{"formula": "clean W(110)", "case": "tris(dimethylamino)silane adsorbed on a full inhibitor layer of aniline (bound by aniline → C6H6N* + ½ H2; 2.0 per nm²), 1.48 nm² cell", "xc": "r2SCAN+rVV10", "remark": "not checked against measurements; its electronic state is in doubt", "adsorption energy for molecular (undissociated) adsorption, negative if favorable [eV]": -0.98}